Task: estimate the r2SCAN on HSE06 geometries result for an Os atom occupying a Si lattice site in 4H-CSi in #186 (4H polytype, charge +2, spin 1, on the quasi-cubic site of Si, about C3v symmetry, nucleus: C with 3 Si at 1.92 to 1.94 Å and 1 Os at 1.94 Å, 1.94 Å from the atom with the most spin, mean of 3 alike).
Answer: net spin on the atom (in its Voronoi cell) 0.075 electrons

Q: What does HSE give for a Sc atom occupying a Hf lattice site neighboring a F atom occupying an O lattice site in baddeleyite-type HfO2 (charge -1, spin 1/2, on the O site with 3 Hf at a mean 2.08 Å, about C1 symmetry, nucleus: Hf with 7 O at 2.04 to 2.24 Å, 3.54 Å from the atom with the most spin)?
A: The net spin on the atom (in its Voronoi cell) is 0.010 electrons and the net d spin on the atom (in its PAW sphere) is 0.010 electrons.

Task: estimate the PBEsol on HSE06 geometries result for S on O's site in HfZrO4 in Pc (polar orthorhombic phase, Hf and Zr in alternate (001) planes, charge -1, spin 1/2, on the O site with 1 Hf and 2 Zr at a mean 2.11 Å, about C1 symmetry, nucleus: Hf with 7 O at 2.06 to 2.24 Å, 3.29 Å from the atom with the most spin).
Answer: net spin on the atom (in its Voronoi cell) 0.029 electrons